Computed values

compound  symmetry  system  theory  result
Fe1 Ni4  I4/m, #87  -  DFT (r2SCAN)  theoretical bandgap 0.00 eV
ZnAlAsSe  Pmm2  -  r2SCAN+rVV10  density 4.53 g/cc; energy relative to competing phases 38 meV per atom; cohesion energy 3.47 eV/atom
Ca2 Mg1 O3  P-3m1, #164  Sr interstitial defect (Sr_i)  r2SCAN, against HSE06's band edges  ionization energy of the deepest defect level, measured from the nearer band edge 1.24 eV
Hf1 O4 Zn2  C2/m, #12  Al interstitial defect (Al_i)  the study of a defect (r2SCAN, against HSE06's band edges, with one trapped carrier's self-interaction removed)  defect formation energy (DFE) with E_F at the center of the band gap, under defect-favoring growth conditions 0.25 eV; interstitial formation energy at mid-gap (elemental reference) -3.34 eV
F48 Ge1 P16 Pd3  R3m, #160  -  r2SCAN+rVV10  density 2.64 g/cc; energy relative to competing phases 80 meV per atom; cohesion energy 4.10 eV/atom
O9 Pr2 W2  P21/c, #14  -  hybrid DFT (HSE06)  formation enthalpy -2.78 eV/atom
Fe2 O6 W1  Pbcn, #60  -  DFT (r2SCAN)  bulk modulus 199 GPa
Pb4(CO3)Br6·H2O  P21/m, #11  -  G0W0@r2SCAN  theoretical G0W0 band gap 4.59 eV